With HSE06+D3, we obtain for SnEr2I2 in R-3m, no. 166 an E_f of -1.25 eV atom⁻¹.
In the lab, Pb3La5 (P63/mcm) shows a formation enthalpy of -575.7 kJ/mol (direct isoperibol calorimetry). Calculations on Pb3La5 in P6_3/mcm, no. 193 with r2SCAN yield an E_f of -0.75 eV atom⁻¹.
Calculations on Sc3Se2S in Immm, no. 71 with PBEsol yield an E_f of -1.79 eV atom⁻¹.
Calculations on Ta2SiC in P6_3/mmc, no. 194 (ISPIN = 1) with r2SCAN yield an E_f of -0.57 eV atom⁻¹.
With r2SCAN, we obtain for ordered Hf0.5Ti1.5As in I4mm, no. 107 an E_f of -0.95 eV atom⁻¹.
Calculations on SnHgTl2Te4 in I-42m, no. 121 with r2SCAN+rVV10 yield an E_f of -0.29 eV atom⁻¹.
Calculations on In2BiS4 in P4/nnc, no. 126 with r2SCAN yield an E_f of -0.63 eV atom⁻¹.
Calculations on GaLu4S3 in I4/mmm, no. 139 with r2SCAN+rVV10 yield an E_f of -1.82 eV atom⁻¹.
Calculations on V2Rh5Si in Pbam with r2SCAN yield an E_f of -0.59 eV atom⁻¹.
Calculations on Ga2In3Co2Hf4 in C2/m, no. 12 with r2SCAN yield an E_f of -0.26 eV atom⁻¹.
Calculations on Pd5GaAl2 in Cmmm with r2SCAN yield an E_f of -0.76 eV atom⁻¹.
With r2SCAN+rVV10, we obtain for CuBa2O2Br in R-3m, no. 166 an E_f of -2.28 eV atom⁻¹.